- dimer-reconstructed Si0.5Ge0.5(100) bearing OH on Si and H on Ge in all dimers, in an alternating left-right pattern along the row, S atom (in F4S, which has no bond to the surface; bonded to 4 F) of reacted SF6 (split into F4S (with no bond to the surface) and 2 × F (on Si)), adsorbed at a surface density of 0.82 × 10¹⁴ per cm²: r2SCAN ΔSCF on r2SCAN+rVV10 geometries (remark: its lab check passed, but had no case like this; one random arrangement of the alloy; other products may be lower; less sure, as electrons probably drifted into a level that the hole pulls down; a charge-transfer final state, so the main line may lie higher) S 2p3/2 binding energy (referenced to the vacuum level of the adsorbate-free surface, calibrated to one measured line) 173.52 eV
- zinc-blende ZnS(110) with one H2S per top-layer Zn, one third dissociated to SH + H, surface S atom (bonded to Zn, and to W of the adsorbate; accepting 2 H bonds from S; 0.2 Å below the adsorbate-free surface's top heavy atom) beside the adsorbed product of the step S-H* + WF6 → S-WF5* + HF, adsorbed at a surface density of 0.82 × 10¹⁴ per cm²: PBEsol ΔSCF on r2SCAN+rVV10 geometries (remark: its lab check passed, but had no case like this; the surface is metastable, as it has a lower form; the product may have lower forms; less sure, as electrons probably drifted into a level that the hole pulls down) S 2p3/2 binding energy (referenced to the vacuum level of the adsorbate-free surface, calibrated to one measured line) 166.68 eV, S 2p3/2 binding energy shift relative to the substrate peak 0.20 eV
- hydroxylated monoclinic HfO2 (-111) facet with 2.3 terminal OH and 2.3 μ-OH groups per nm², S atom (in COS; bonded to C, and to Hf of the surface) of reacted COS (turned into CHO2S (with OH from the slab, on Hf)), adsorbed at a surface density of 0.76 × 10¹⁴ per cm²: r2SCAN ΔSCF on r2SCAN+rVV10 geometries (remark: its lab check passed, but had no case like this; other products may be lower) S 2p3/2 binding energy (referenced to the vacuum level of the adsorbate-free surface, calibrated to one measured line) 167.40 eV
- hydroxyl-terminated wurtzite ZnO(0001) with bridging OH at a surface density of 5.6 nm⁻², S atom (bonded to H and C, and to Zn of the surface; donating an H bond to O) of intact adsorbed EtSH, adsorbed at a surface density of 0.92 × 10¹⁴ per cm²: PBEsol ΔSCF on r2SCAN+rVV10 geometries (remark: its lab check passed, but had no case like this; the slab has an unscreened polarization field; the slab's own field lowers the top's lines by roughly 0.2 eV against the substrate's; at best metastable, as a reacted form is lower; a bond of the surface opens) S 2p3/2 binding energy (referenced to the vacuum level of the adsorbate-free surface, calibrated to one measured line) 167.27 eV